Simulation summary

[r2SCAN with HSE06 band edges] tetragonal MgF2, Bi at the Mg position (BiMg): 0–0 transition energy for hole capture starting from charge state 0 = 6.83 eV, d_FC (hole capture, initial charge state 0) = 1.88 eV, mean phonon energy ħω for hole capture at q = 0 = 51 meV, lower bound on the electron–phonon coupling strength (Huang–Rhys S) for hole capture at defect charge 0 = 36.8, classical activation energy for non-radiative capture of a hole by the defect with charge 0 = 3.27 eV, photoluminescence linewidth at room temperature for recombination of a valence-band hole with the defect in charge state 0 = 0.84 eV
[r2SCAN with HSE06 band edges] normal spinel MgAl2O4, Ta in an interstitial position (Ta_i) (remark: a lower state may be missing; an unsure finite-size correction): 0–0 transition energy for hole capture starting from charge state +3 = 3.65 eV, d_FC (hole capture, initial charge state +3) = 1.34 eV, mean phonon energy ħω for hole capture at q = +3 = 91 meV, lower bound on the electron–phonon coupling strength (Huang–Rhys S) for hole capture at defect charge +3 = 14.8, classical activation energy for non-radiative capture of a hole by the defect with charge +3 = 0.99 eV, photoluminescence linewidth at room temperature for recombination of a valence-band hole with the defect in charge state +3 = 0.85 eV
[r2SCAN with HSE06 band edges + a polaron self-interaction correction] zircon-type ZrSiO4, Er at the Si position (ErSi) (remark: this method missed its lab check on levels): E_ZPL (electron capture, initial charge 0) = 4.54 eV, reorganisation energy λ for electron capture by a centre of charge 0 = 1.50 eV, average phonon energy for electron capture in charge state 0 = 81 meV, classical energy barrier to non-radiative electron capture by the defect in charge state 0 = 1.54 eV, PL band width W(300 K) for electron capture by the 0 state = 0.86 eV
[HSE] ordered Ga0.875Al0.125As (space group F-43m, #216), Ta at the Ga position (TaGa), atomically ordered alloy, substitution at the 4a Wyckoff site, 4 neighbouring As atoms, average site–As distance 2.46 Å: E_ZPL (electron capture, initial charge +1) = 0.86 eV, reorganisation energy λ for electron capture by a centre of charge +1 = 0.09 eV, PL band maximum ħω_max for radiative capture of a CBM electron in charge state +1 = 0.77 eV, PL band width W(300 K) for electron capture by the +1 state = 0.16 eV
[HSE] Al8SbAs7 (space group F-43m), Bi incorporated on the Al sublattice, ordered alloy, 16e site, 4 As neighbours at a mean 2.48 Å: E_ZPL (electron capture, initial charge +1) = 0.94 eV, reorganisation energy λ for electron capture by a centre of charge +1 = 0.15 eV, average phonon energy for electron capture in charge state +1 = 33 meV, lower bound to the Huang-Rhys S factor for electron capture at a centre in charge state +1 = 4.6, classical energy barrier to non-radiative electron capture by the defect in charge state +1 = 1.03 eV, PL band maximum ħω_max for radiative capture of a CBM electron in charge state +1 = 0.79 eV
[HSE] ordered GeSe0.25S0.75 (space group P-1, #2), Ta at the Ge position (TaGe), atomically ordered alloy, substitution at the 2i Wyckoff site, 3 neighbouring S atoms, average site–S distance 2.44 Å: E_ZPL (electron capture, initial charge +1) = 0.89 eV, reorganisation energy λ for electron capture by a centre of charge +1 = 0.22 eV, average phonon energy for electron capture in charge state +1 = 26 meV, lower bound to the Huang-Rhys S factor for electron capture at a centre in charge state +1 = 8.5, classical energy barrier to non-radiative electron capture by the defect in charge state +1 = 0.53 eV, PL band maximum ħω_max for radiative capture of a CBM electron in charge state +1 = 0.68 eV
[r2SCAN with HSE06 band edges] rhombohedral LaAlO3, C in an interstitial position (C_i) (remark: a lower state may be missing; a charge may not be stable): E_ZPL (electron capture, initial charge +3) = 2.87 eV, reorganisation energy λ for electron capture by a centre of charge +3 = 1.80 eV, average phonon energy for electron capture in charge state +3 = 70 meV, classical energy barrier to non-radiative electron capture by the defect in charge state +3 = 0.16 eV, PL band width W(300 K) for electron capture by the +3 state = 0.89 eV
[r2SCAN+rVV10 with HSE06 band edges] ordered Ga0.5Al0.5Sb (space group P-4m2, #115), Ir at the Ga position (IrGa), atomically ordered alloy (remark: a lower state may be missing): E_ZPL (electron capture, initial charge +1) = 0.65 eV
[DD-RSH-CAM] tetragonal BaTiO3 (space group P4mm), Rh on Ba's site (remark: the perfect host is probably unstable at 0 K): 0–0 transition energy for hole capture starting from charge state 0 = 2.19 eV, d_FC (hole capture, initial charge state 0) = 1.88 eV, mean phonon energy ħω for hole capture at q = 0 = 45 meV, classical activation energy for non-radiative capture of a hole by the defect with charge 0 = 0.01 eV
[r2SCAN with HSE06 band edges + a polaron self-interaction correction] Si2CN4 (space group Aea2, #41), Sc at the Si position (ScSi) (remark: this method missed its lab check on levels): E_ZPL (electron capture, initial charge 0) = 4.42 eV, reorganisation energy λ for electron capture by a centre of charge 0 = 0.68 eV, average phonon energy for electron capture in charge state 0 = 86 meV, lower bound to the Huang-Rhys S factor for electron capture at a centre in charge state 0 = 7.9, classical energy barrier to non-radiative electron capture by the defect in charge state 0 = 5.12 eV, PL band width W(300 K) for electron capture by the 0 state = 0.59 eV
[DD-RSH-CAM] YAl3N4 (space group Cm, #8), Li at the Y position (LiY), atomically ordered alloy (remark: a charge may not be stable; not converged with the cell's size): 0–0 transition energy for hole capture starting from charge state -1 = 2.33 eV, d_FC (hole capture, initial charge state -1) = 1.84 eV, classical activation energy for non-radiative capture of a hole by the defect with charge -1 = 0.03 eV
[r2SCAN with HSE06 band edges] ordered In0.25Al0.75P (space group P-43m, #215), C at the In position (CIn), atomically ordered alloy (remark: a charge may not be stable; this method missed its lab check on levels): 0–0 transition energy for hole capture starting from charge state 0 = 1.59 eV, d_FC (hole capture, initial charge state 0) = 0.69 eV, mean phonon energy ħω for hole capture at q = 0 = 22 meV, lower bound on the electron–phonon coupling strength (Huang–Rhys S) for hole capture at defect charge 0 = 31.1, classical activation energy for non-radiative capture of a hole by the defect with charge 0 = 0.29 eV, photoluminescence linewidth at room temperature for recombination of a valence-band hole with the defect in charge state 0 = 0.46 eV
[DD-RSH-CAM] MgZnO2 (space group Pmc21), Na on Zn's site, an ordered alloy (remark: this method missed its lab check on levels): E_ZPL (electron capture, initial charge 0) = 3.53 eV, reorganisation energy λ for electron capture by a centre of charge 0 = 1.28 eV, average phonon energy for electron capture in charge state 0 = 53 meV, lower bound to the Huang-Rhys S factor for electron capture at a centre in charge state 0 = 24.3, classical energy barrier to non-radiative electron capture by the defect in charge state 0 = 0.99 eV, PL band maximum ħω_max for radiative capture of a CBM electron in charge state 0 = 2.25 eV
[HSE] cubic BN, Ar in an interstitial position (Ar_i) (remark: the carriers may be the host's own; a lower state may be missing; not converged with the cell's size; this method missed its lab check on levels): 0–0 transition energy for hole capture starting from charge state 0 = 3.07 eV, d_FC (hole capture, initial charge state 0) = 0.87 eV, mean phonon energy ħω for hole capture at q = 0 = 113 meV, lower bound on the electron–phonon coupling strength (Huang–Rhys S) for hole capture at defect charge 0 = 7.8, classical activation energy for non-radiative capture of a hole by the defect with charge 0 = 1.38 eV, luminescence peak if a centre of charge 0 captures a hole radiatively = 2.20 eV
[DD-RSH-CAM] luzonite Ga3AlAs4 (space group P-43m), interstitial P, an ordered alloy (remark: a lower state may be missing; a charge may not be stable; this method missed its lab check on levels): E_ZPL (electron capture, initial charge +1) = 0.99 eV
[r2SCAN with HSE06 band edges] ordered Mg0.25Zn0.75Se (space group P-43m, #215), Cu at the Mg position (CuMg), atomically ordered alloy (remark: this method missed its lab check on levels): E_ZPL (electron capture, initial charge 0) = 1.64 eV, reorganisation energy λ for electron capture by a centre of charge 0 = 0.23 eV, average phonon energy for electron capture in charge state 0 = 21 meV, lower bound to the Huang-Rhys S factor for electron capture at a centre in charge state 0 = 10.8, classical energy barrier to non-radiative electron capture by the defect in charge state 0 = 2.18 eV, PL band width W(300 K) for electron capture by the 0 state = 0.26 eV
[HSE] zinc-blende GaSb (space group F-43m), Pt on Ga's site (remark: an unsure finite-size correction): E_ZPL (electron capture, initial charge 0) = 0.55 eV, reorganisation energy λ for electron capture by a centre of charge 0 = 0.16 eV, average phonon energy for electron capture in charge state 0 = 16 meV, lower bound to the Huang-Rhys S factor for electron capture at a centre in charge state 0 = 9.6, classical energy barrier to non-radiative electron capture by the defect in charge state 0 = 0.25 eV, PL band maximum ħω_max for radiative capture of a CBM electron in charge state 0 = 0.39 eV
[r2SCAN+rVV10 with HSE06 band edges] cristobalite-like GeSe2 (space group I-42d, #122), Pt in an interstitial position (Pt_i) (remark: a lower state may be missing): 0–0 transition energy for hole capture starting from charge state -2 = 1.67 eV, d_FC (hole capture, initial charge state -2) = 0.45 eV, mean phonon energy ħω for hole capture at q = -2 = 17 meV, lower bound on the electron–phonon coupling strength (Huang–Rhys S) for hole capture at defect charge -2 = 26.3, classical activation energy for non-radiative capture of a hole by the defect with charge -2 = 0.83 eV, photoluminescence linewidth at room temperature for recombination of a valence-band hole with the defect in charge state -2 = 0.37 eV
[DD-RSH-CAM] ordered Sc0.125Al0.875N (space group Cm, #8), Sr at the Al position (SrAl), atomically ordered alloy, substitution at the 2a Wyckoff site, 4 neighbouring N atoms, average site–N distance 1.91 Å (remark: this method missed its lab check on levels): E_ZPL (electron capture, initial charge 0) = 4.10 eV, reorganisation energy λ for electron capture by a centre of charge 0 = 0.82 eV, average phonon energy for electron capture in charge state 0 = 73 meV, lower bound to the Huang-Rhys S factor for electron capture at a centre in charge state 0 = 11.2, classical energy barrier to non-radiative electron capture by the defect in charge state 0 = 3.31 eV, PL band maximum ħω_max for radiative capture of a CBM electron in charge state 0 = 3.28 eV
[DD-RSH-CAM] wurtzite CdSe (space group P63mc), interstitial Pt (remark: a lower state may be missing; this method missed its lab check on levels): E_ZPL (electron capture, initial charge +1) = 1.23 eV, reorganisation energy λ for electron capture by a centre of charge +1 = 0.54 eV, PL band maximum ħω_max for radiative capture of a CBM electron in charge state +1 = 0.69 eV, PL band width W(300 K) for electron capture by the +1 state = 0.40 eV
[DD-RSH-CAM] zinc-blende CdTe (space group F-43m, #216), Bi at the Te position (BiTe) (remark: this method missed its lab check on levels): E_ZPL (electron capture, initial charge 0) = 1.18 eV, reorganisation energy λ for electron capture by a centre of charge 0 = 0.34 eV, average phonon energy for electron capture in charge state 0 = 15 meV, lower bound to the Huang-Rhys S factor for electron capture at a centre in charge state 0 = 22.6, classical energy barrier to non-radiative electron capture by the defect in charge state 0 = 0.52 eV, PL band maximum ħω_max for radiative capture of a CBM electron in charge state 0 = 0.84 eV
[r2SCAN+rVV10 with HSE06 band edges + a polaron self-interaction correction] ordered Mg0.75Cd0.25Te (space group P-43m, #215), Sc at the Cd position (ScCd), atomically ordered alloy (remark: this method missed its lab check on levels): 0–0 transition energy for hole capture starting from charge state 0 = 1.90 eV, d_FC (hole capture, initial charge state 0) = 0.22 eV, mean phonon energy ħω for hole capture at q = 0 = 26 meV, lower bound on the electron–phonon coupling strength (Huang–Rhys S) for hole capture at defect charge 0 = 8.5, classical activation energy for non-radiative capture of a hole by the defect with charge 0 = 3.19 eV, photoluminescence linewidth at room temperature for recombination of a valence-band hole with the defect in charge state 0 = 0.26 eV
[r2SCAN with HSE06 band edges] ordered Hf0.5Zr0.5O2 (space group Cmmm, #65), Pt in an interstitial position (Pt_i) (remark: a lower state may be missing): E_ZPL (electron capture, initial charge +1) = 2.81 eV, reorganisation energy λ for electron capture by a centre of charge +1 = 1.51 eV, average phonon energy for electron capture in charge state +1 = 53 meV, lower bound to the Huang-Rhys S factor for electron capture at a centre in charge state +1 = 28.2, classical energy barrier to non-radiative electron capture by the defect in charge state +1 = 0.28 eV, PL band width W(300 K) for electron capture by the +1 state = 0.76 eV
[DD-RSH-CAM] diamond-cubic Ge (space group Fd-3m, #227), substitutional Cl dopant (ClGe) (remark: an unsure finite-size correction; a charge may not be stable; not converged with the cell's size; this method missed its lab check on levels): E_ZPL (electron capture, initial charge 0) = 0.42 eV
[r2SCAN with HSE06 band edges] cubic La2O3 (space group Ia-3), Si on O's site (remark: an unsure finite-size correction): E_ZPL (electron capture, initial charge +6) = 2.54 eV, reorganisation energy λ for electron capture by a centre of charge +6 = 0.71 eV, average phonon energy for electron capture in charge state +6 = 44 meV, lower bound to the Huang-Rhys S factor for electron capture at a centre in charge state +6 = 16.1, classical energy barrier to non-radiative electron capture by the defect in charge state +6 = 1.17 eV, PL band width W(300 K) for electron capture by the +6 state = 0.50 eV
[DD-RSH-CAM] wurtzite InN, K at the In position (KIn) (remark: an unsure finite-size correction; a charge may not be stable; a lower state may be missing; this method missed its lab check on levels): 0–0 transition energy for hole capture starting from charge state +3 = 0.18 eV, d_FC (hole capture, initial charge state +3) = 1.01 eV, mean phonon energy ħω for hole capture at q = +3 = 126 meV, classical activation energy for non-radiative capture of a hole by the defect with charge +3 = 0.17 eV
[DD-RSH-CAM] Y3Al5O12 garnet, Rh at the Y position (RhY): E_ZPL (electron capture, initial charge 0) = 4.65 eV, reorganisation energy λ for electron capture by a centre of charge 0 = 1.57 eV, average phonon energy for electron capture in charge state 0 = 70 meV, lower bound to the Huang-Rhys S factor for electron capture at a centre in charge state 0 = 22.6, classical energy barrier to non-radiative electron capture by the defect in charge state 0 = 1.51 eV, PL band maximum ħω_max for radiative capture of a CBM electron in charge state 0 = 3.08 eV
[DD-RSH-CAM] ordered In0.5Al0.5P (space group P-4m2, #115), Mo in an interstitial position (Mo_i) (remark: a lower state may be missing; this method missed its lab check on levels): 0–0 transition energy for hole capture starting from charge state 0 = 1.31 eV, d_FC (hole capture, initial charge state 0) = 0.19 eV, mean phonon energy ħω for hole capture at q = 0 = 32 meV, lower bound on the electron–phonon coupling strength (Huang–Rhys S) for hole capture at defect charge 0 = 5.9, classical activation energy for non-radiative capture of a hole by the defect with charge 0 = 1.68 eV, luminescence peak if a centre of charge 0 captures a hole radiatively = 1.12 eV
[DD-RSH-CAM] ordered In0.25Al0.75As (space group P-43m, #215), Ge at the In position (GeIn), atomically ordered alloy (remark: not converged with the cell's size; a lower state may be missing; a charge may not be stable; this method missed its lab check on levels): 0–0 transition energy for hole capture starting from charge state 0 = 1.92 eV, d_FC (hole capture, initial charge state 0) = 0.18 eV, mean phonon energy ħω for hole capture at q = 0 = 32 meV, lower bound on the electron–phonon coupling strength (Huang–Rhys S) for hole capture at defect charge 0 = 5.7, classical activation energy for non-radiative capture of a hole by the defect with charge 0 = 4.08 eV, luminescence peak if a centre of charge 0 captures a hole radiatively = 1.74 eV
[r2SCAN+rVV10 with HSE06 band edges] ordered Mg0.5Zn0.5Se (space group P-4m2, #115), Ta at the Zn position (TaZn), atomically ordered alloy: E_ZPL (electron capture, initial charge +2) = 1.70 eV, reorganisation energy λ for electron capture by a centre of charge +2 = 0.37 eV, average phonon energy for electron capture in charge state +2 = 30 meV, lower bound to the Huang-Rhys S factor for electron capture at a centre in charge state +2 = 12.6, classical energy barrier to non-radiative electron capture by the defect in charge state +2 = 1.19 eV, PL band width W(300 K) for electron capture by the +2 state = 0.34 eV
[r2SCAN with HSE06 band edges] ordered Ge0.25Si0.75 (space group P-4m2, #115), Co at the Si position (CoSi), ordered alloy, 1c site with 4 Si nearest neighbors at an average distance of 2.36 Å (remark: this method missed its lab check on levels): E_ZPL (electron capture, initial charge +1) = 0.63 eV
[HSE] ordered AlSb0.75As0.25 (space group P-43m, #215), Ag at the Al position (AgAl), atomically ordered alloy: E_ZPL (electron capture, initial charge -1) = 0.51 eV, reorganisation energy λ for electron capture by a centre of charge -1 = 0.14 eV, average phonon energy for electron capture in charge state -1 = 28 meV, lower bound to the Huang-Rhys S factor for electron capture at a centre in charge state -1 = 4.9, classical energy barrier to non-radiative electron capture by the defect in charge state -1 = 0.26 eV, PL band maximum ħω_max for radiative capture of a CBM electron in charge state -1 = 0.38 eV